According to r²SCAN, triclinic La5LiSi4ON10 (P1, no. 1) has a net magnetic moment μ of 0.00 Bohr magnetons per atom.

According to r2SCAN+rVV10, monoclinic Bi4LaK5Te10 (C2/m, no. 12) has a net magnetic moment μ of 0.00 Bohr magnetons per atom.

According to r²SCAN, Ba2SbN3 (Cmc21) has a net magnetic moment μ of 0.00 Bohr magnetons per atom.

According to r2SCAN+rVV10, orthorhombic WIrTe4 (Pmn21, no. 31) (remark: the magnetic order is undecided) has a net magnetic moment μ of 0.00 Bohr magnetons per atom.